uncovered (0001) face of cobalt, surface Co atom (bonded to 9 Co, and to C of the adsorbate; 0.1 Å above the adsorbate-free surface's top heavy atom; one of 3 alike) beside the adsorbed product of the step GaMe3 → GaMe2* + Me*, adsorbed at a surface density of 1.19 × 10¹⁴ per cm² / r2SCAN ΔSCF on r2SCAN+rVV10 geometries (remark: its lab check passed, but had no case like this; the product may have lower forms; about the mean of a spin-split line) / Co 2p3/2 CLS relative to the substrate component: -0.06 eV / initial-state contribution to the substrate-referenced cobalt 2p3/2 binding-energy shift: -0.11 eV / screening component of the substrate-referenced cobalt 2p3/2 binding-energy shift: 0.05 eV